Calculated properties

gas-phase dissociative ionization e⁻ + BCpCl2 → BCl2 + Cp⁺ + 2 e⁻ / PBE0-D3(BJ)//ωB97X-D3(BJ) (remark: not checked against measurements) / thermochemical threshold energy at 0 K: 11.76 eV
(101)-oriented α-cristobalite SiO₂ with a single-silanol surface concentration of 4.9 × 10¹⁴ cm⁻², In atom (bonded to 3 Cl, and to O of the surface) of intact adsorbed InCl3, coverage 0.61 per nm² / PBEsol ΔSCF on r²SCAN+rVV10 geometries (remark: its lab check passed, but had no case like this; its calibration, in a metal, may not carry over) / core-level In 3d5/2 binding energy (from the vacuum level of the adsorbate-free surface, calibrated to one measured line): 451.69 eV
otherwise H-terminated Si(001)-2×1, band of the rock of SbH2 bonded to Ge (one mode per cell) at the reacting site after the step SbH3(g) → SbH2* + H* (at the two atoms of one dimer (bare Ge and bare Ge)), 2.4 nm² cell / GGA-PBEsol (remark: not checked against measurements; the product may have lower forms) / infrared intensity (per cell, field normal to the surface): 0.7 km/mol
the reaction CH3OH* → CH3O* + H* on Mo(110) precovered with 10.7 F per nm², 1.12 nm² cell / harmonic transition-state theory on rev-vdW-DF2 (remark: this method missed its lab check on clean surfaces' barriers; the layer has a lower arrangement that the search missed; the barrier may be too high, as the path starts above the reactants' lowest state; counts from the reactant's rearranged layer; the top may be too high, as its layer is in a higher form than the reactant's; any barrier to entering the layer is left out) / log10 of the reaction probability per collision from the gas (300 °C, if the layer doesn't block it): -0.6
MnP-type NiSi(010) / Si-terminated fluorite NiSi2(111) junction, listed from the bottom up, matched at 4:9 surface cells, strained by up to 1.7%, each crystal's close-packed rows turned from the last one's by 13° / r²SCAN + Landauer transport (remark: this method missed its lab check on sharp joins of pure metals; an idealized interface) / specific resistance: 3.33 fΩ m² / mean electron reflection probability: 65.0 % / Landauer conductance per area: 0.1953 ×10¹⁵ S/m²
interstitial hydrogen impurity just beneath the (111) face of rhodium, 1.8 H atoms/nm², most stable site 2.15 to 4.3 Å deep / rev-vdW-DF2 / largest displacement of a host atom: 0.05 Å / strain energy of the host lattice: 0.09 eV
gas-phase reaction Mo(iPr)F5 → MoF5 + iPr / a collision-limit estimate on r²SCAN-D4//PBE0-D3(BJ) (remark: not checked against measurements) / log10 of an upper bound on the high-pressure rate constant in s⁻¹ (200 °C): 7.1 / log10 of an upper bound on the high-pressure rate constant in s⁻¹ (300 °C): 9.4 / log10 of an upper bound on the high-pressure rate constant in s⁻¹ (400 °C): 10.9
4H-SiC in P63mc, interstitial P, 4H polytype, charge +1 / HSE (remark: from a small supercell, whose images affect the defect strongly) / on-site force constant of P (softest direction): 18.3 eV/Å² / on-site force constant of P (intermediate direction): 29.6 eV/Å² / on-site force constant of P (stiffest direction): 43.7 eV/Å²
first transition state in the aqueous cleavage of the Si-N bond of Si(NHSiH3)2(NH2)-NH2 (a cluster model of silicon nitride) by acid hydrolysis with H3O⁺, 3 further explicit waters, etchant at 1 mol/L, associative path; at this point: Si-O forms / B3LYP-D4/C-PCM (remark: the vibrations don't confirm a saddle) / Si-N distance (bond to the leaving group): 1.720 Å / magnitude of the imaginary frequency: 28 cm-1 / Si-O distance (forming bond): 2.603 Å / angle between the forming bond and the bond to the leaving group: 81 degrees
a-Al₂O₃ with an OH site density of 7.2 sites/nm², reaction C6H5O* + H* → phenol at a full inhibitor layer of phenol (bound by phenol + OH* → C6H5O* + H2O; 3.6 per nm²), 1.11 nm² cell / transition-state theory on rev-vdW-DF2//r²SCAN+rVV10 (remark: r2SCAN+rVV10 missed its lab check on layers' densities and losses; one patch of a glass that a learned potential made; the loss may only thin the layer; the slab has a lower form) / log10 of the net rate per site in s⁻¹, ignoring competing reactions (150 °C): 7.0 / log10 of the net rate per site in s⁻¹, ignoring competing reactions (250 °C): 8.5 / log10 of the net rate per site in s⁻¹, ignoring competing reactions (350 °C): 9.2 / log10 of the net rate per site in s⁻¹, ignoring competing reactions (450 °C): 9.7
the reaction Ru(CO)3* → Ru(CO)2* + CO* on Ru(0001) / harmonic transition-state theory on rev-vdW-DF2 (remark: this method missed its lab check on barriers; only an estimate, as no saddle converged) / log10 of the forward rate constant in s⁻¹ (200 °C): 11.0 / log10 of the forward rate constant in s⁻¹ (300 °C): 11.3 / log10 of the forward rate constant in s⁻¹ (400 °C): 11.6 / log10 of the backward rate constant in s⁻¹ (300 °C, per site at unit coverages): 10.1
gas-phase reaction SiCl3(CH2CH2CH3) + SiH3NHSiH3 → SiCl2(N(SiH3)2)(CH2CH2CH3) + HCl, second reactant: a molecular model of an imide bridge; surface modeled: silicon nitride / ωB97X-D3(BJ) / Si-N distance (new bond in the first product): 1.70 Å / Si-N Mayer bond order (new bond in the first product): 1.15 / Hirshfeld charge on the Si at the reaction site in the first product: 0.40 e / H-Cl distance (new bond in the second product): 1.28 Å / H-Cl Mayer bond order (new bond in the second product): 0.99
hydroxylated monoclinic ZrO2(-111), with 4.5 bridging OH per nm², reaction O-H* + Hf(NMe2)4 → O-Hf(NMe2)3* + HNMe2 (Hf(NMe2)4 = tetrakis(dimethylamido)hafnium) at a full inhibitor layer of trimethoxy(propyl)silane (bound by Si(nPr)(OMe)3 + H* → SiC5H13O2* + CH4O; 2.3 per nm²), less one molecule per cell,, 1.33 nm² cell, gas at 10 Pa / transition-state theory on ωB97M-V//r²SCAN+rVV10 (remark: not checked against measurements; with estimated vibrations) / log10 of the net rate per site in s⁻¹, ignoring competing reactions (150 °C): 4.1 / log10 of the net rate per site in s⁻¹, ignoring competing reactions (250 °C): 4.1 / log10 of the net rate per site in s⁻¹, ignoring competing reactions (350 °C): 4.0
amorphous oxide with a metal composition of In:Ga:Zn = 1:3:6, O atom (bonded to 2 In, 1 Ga and 1 Zn at 1.91 to 2.28 Å), defect-free, quenched sample 1 / LAK on r²SCAN geometries (remark: such values missed their lab check; a learned potential made the glass; the sign means little, as η is near 1) / quadrupole coupling C_Q of ¹⁷O: -2.55 MHz
WSi2 in I4/mmm, (211) surface, outer planes as cut: W/Si/Si/W at depths of 0.0/0.5/0.9/1.4 Å, axes: 3.2 × 3.2 × 7.9 Å / RPBE//rev-vdW-DF2 (remark: not checked against measurements) / surface energy (at mid-range chemical potentials): 2.90 J/m2
Ni2Si in Pnma, Cu on Ni's site, the 4c Ni site whose nearest neighbor is Si at 2.32 Å / PBEsol + defect scattering theory (remark: not checked against measurements) / residual resistivity in the dilute limit (averaged over directions): 3.07 μΩ cm per at.%